We ran r2SCAN meta-GGA on InMoRh$_6$ (space group P4/mmm, no. 123) and found that its energy width ΔE of the hyperbolic window is 0.00 eV and its absorptive part ε$_2$ of the interband dielectric function averaged from 800 to 2500 nm is 68. When Ca$_4$MnN$_4$ (space group Pnma, no. 62) is calculated with r2SCAN meta-GGA, the magnetization M is 0.00 μ_B/atom. When LaSi$_5$ (space group C2/m, no. 12) is calculated with r2SCAN meta-GGA, the absorptive part ε$_2$ of the interband dielectric function averaged from 800 to 2500 nm is 27. When In$_2$Se$_3$Sn (space group P2$_1$/m, no. 11) is calculated with r²SCAN+rVV10, the electron band mass is 0.46 m_0. When Y2Pd3PtIn2 (space group P3m1) is calculated with r2SCAN meta-GGA, the imaginary part of the interband dielectric function at 0.5 eV is 89, the imaginary part of the interband dielectric function at 0.75 eV is 39, the imaginary part of the interband dielectric function at 1 eV is 23, the imaginary part of the interband dielectric function at 1.25 eV is 16, the imaginary part of the interband dielectric function at 1.5 eV is 11 and the imaginary part of the interband dielectric function at 2 eV is 7.5. We ran r2SCAN meta-GGA on Co2SbTe3 (space group Pm) and found that its worst-axis resistivity scaling figure of merit ρ$_0$ × λ is 36.5 ×10⁻¹⁶ Ω m² and its transport spin polarisation is 96 %. We ran r2SCAN meta-GGA on AgO$_7$P$_2$Pd (space group C2, no. 5) and found that its formation energy relative to the convex hull is 40 meV/atom, its cohesive energy is 4.64 eV/atom and its crystallographic density D$_x$ is 4.86 g cm⁻³. When ZrTiCS (space group P-6m2) is calculated with r2SCAN meta-GGA, the elastic stiffness constant C$_{11}$ is 320 GPa, the elastic stiffness constant C$_{12}$ is 96.0 GPa, the elastic stiffness constant C$_{13}$ is 105 GPa, the elastic stiffness constant C$_{33}$ is 349 GPa and the elastic stiffness constant C$_{44}$ is 148 GPa. When AuCuPSr (space group P4/nmm, no. 129) is calculated with r2SCAN meta-GGA, the CIELAB lightness is 68, the CIELAB red-green coordinate a* is 9, the yellowness (b*) is 11 and the C* (CIELAB color) is 14. We ran r2SCAN meta-GGA on Mo$_3$V$_4$W$_4$ (space group C2/m, no. 12) and found that its imaginary part of the interband dielectric function at 3 eV is 21 and its imaginary part of the interband dielectric function at 5 eV is 20. When Cu$_3$Ga (space group Imm2, no. 44) is calculated with r2SCAN meta-GGA, the imaginary part of the interband dielectric function at 3 eV is 11 and the imaginary part of the interband dielectric function at 5 eV is 7.6. When V4Mo3Cr2 (space group C2/m) is calculated with r2SCAN meta-GGA, the unscreened plasma energy of the conduction electrons is 5.84 eV, the minimum unscreened plasma energy over polarizations is 5.56 eV, the lowest plasmon energy is 11.07 eV, the solar absorptance α$_s$ (opaque) is 34 %, the luminous transmittance of a 10 nm thick film is 13 % and the energy width ΔE of the hyperbolic window is 0.00 eV. We ran r²SCAN+rVV10 on Li3YAc2Se6 (space group C2/m) and found that its effective electron mass at 9° to the ab-plane normal is 0.45 m_0, its m$_e$* at 9° from a is 0.63 m_0 and its electron effective mass along [010] is 0.65 m_0. We ran r2SCAN meta-GGA on Ga$_3$SiSr$_2$Zn$_4$ (space group P$\bar{4}$m2, no. 115) and found that its mean net atomic charge of Sr from Bader analysis is 1.36 e, its mean net atomic charge of Zn from Bader analysis is -0.22 e, its mean net atomic charge of Ga from Bader analysis is -0.43 e and its mean net atomic charge of Si from Bader analysis is -0.57 e. We ran r2SCAN meta-GGA on As$_4$Pd$_4$Ti$_3$ (space group I$\bar{4}$2m, no. 121) and found that its band-gap shift per unit pressure is -3.6 meV/GPa, its theoretical change in band gap per unit volumetric strain is 0.46 eV, its theoretical logarithmic volume derivative of the minimum direct bandgap is 0.14 eV and its inverse volume compressibility is 127 GPa. When LaMg$_2$PtSi (space group I4mm, no. 107) is calculated with r2SCAN meta-GGA, the 450 nm reflectance is 53 %, the 550 nm reflectance is 59 %, the 633 nm reflectance is 62 % and the 650 nm reflectance is 62 %. We ran r²SCAN+U on CrCu$_2$O$_4$Sc (space group P$\bar{3}$m1, no. 164) and found that its effective density of states in the valence band at 300 K is 1e+21 per cm³, its energy separation to the next valence band of the same spin is 0.00 eV and its depth of the opposite-spin valence-band top below the VBM is 0.08 eV. We ran r2SCAN meta-GGA on As$_2$Cu$_2$KLi$_2$ (space group R$\bar{3}$m, no. 166) and found that its EFG asymmetry (Cu) is 0.00, its abs(C$_Q$) for Cu is 15.8 MHz, its highest-frequency Cu NQR line is 7.91 MHz, its V$_{zz}$(As) is -9.33 ×10²¹ V/m², its EFG asymmetry (As) is 0.00 and its abs(C$_Q$) for As is 70.2 MHz. We ran r2SCAN meta-GGA on Ba$_3$F$_2$N$_5$Ta$_2$ (space group I4/mmm, no. 139) and found that its transport spin polarisation is -21 %. We ran r2SCAN meta-GGA on NiCu (space group Pmmn) and found that its CIELAB lightness is 84, its CIELAB red-green coordinate a* is 1, its yellowness (b*) is 3 and its C* (CIELAB color) is 3. When NiSe$_4$Te (space group C2/m, no. 12) is calculated with r2SCAN meta-GGA, the magnon band width is 169 meV. When TiF4 (space group P-1) is calculated with r²SCAN+rVV10, the mean net atomic charge of Ti from Bader analysis is 2.50 e and the mean net atomic charge of F from Bader analysis is -0.62 e. We ran r2SCAN meta-GGA on Nb$_2$NiPt$_9$ (space group P4/mmm, no. 123) and found that its magnetization M is 0.00 μ_B/atom. We ran r²SCAN+U on rocksalt europium sulphide and found that its mean combined spin moment of each Eu atom and the polarization it induces is 6.99 μB.